Computed values

CsCl-type AlFe (110) surface, d_slab = 8.3 Å
functional: PBEsol
total magnetic moment per atom: 0.68 μ_B/atom

CoCu (11-20) surface (P-6m2), d_slab = 7.5 Å
functional: PBE
E_surf: 1.91 J/m²

LiInBr2I2 (P2/m)
functional: PBE+D3(BJ)
unit-cell parameter a: 6.644 Å
b-axis lattice constant: 4.086 Å
c: 6.861 Å
ρ_calc: 4.809 g cm⁻³
nearest-neighbor distance averaged over all atoms: 2.772 Å
lattice angle β of the conventional cell: 97.07 deg

CdTe2Zn (P3m1), neutral copper in an interstitial position, relative to the pure elements, supercell of 36 atoms
functional: PBEsol
remark: doubtful
E_f: 1.73 eV

Co4Nb4Pb3Sn (P-43m)
functional: PBEsol
mean atomic volume: 17.6 Å3/atom

C15 Ni2Sc, substitutional calcium impurity at the scandium site, 1 out of 8
functional: PBEsol
substitution energy E_sub: 1.26 eV

C2SiTi (P3m1), neutral missing titanium atom (site 2 of 4), simulation box of 48 atoms
functional: PBE
remark: doubtful: the moment doesn't fit the electron count, so bands are partly filled on this k-mesh
calculated electronic gap between occupied and empty levels: 0.000 eV

BaF8PbSn2 (C2/m), sheet, 2-layer slab
functional: rev-vdW-DF2
ionisation energy: 6.07 eV